First-principles data

Formula & System & Method & Remark & Core-level Cu 2p3/2 binding energy (from the Fermi level, calibrated to one measured line) [eV] & Core-level Cu 2p3/2 binding-energy shift (relative to the substrate's own line) [eV] & Initial-state part of the Cu 2p3/2 shift (relative to the substrate's own line) [eV] & Final-state (screening) part of the Cu 2p3/2 shift (relative to the substrate's own line) [eV] \\
\hline
bare Cu(111) & surface Cu atom (bonded to 9 Cu, and to Ti of the adsorbate; level with the adsorbate-free surface's top heavy atom; Cu-Cu 2.48 to 2.56 Å, Cu-adsorbate Ti 3.09 Å; one of 2 alike) beside the adsorbed product of the step Ti(NMe2)3* → Ti(NMe2)2* + NMe2* (earlier: Ti(NMe2)4 dissociates at its bond to NMe2), coverage 1.14 per nm² & r2SCAN ΔSCF on r2SCAN+rVV10 geometries & its lab check passed, but had no case like this; the product may have lower forms & 932.54 & -0.26 & -0.34 & 0.08 \\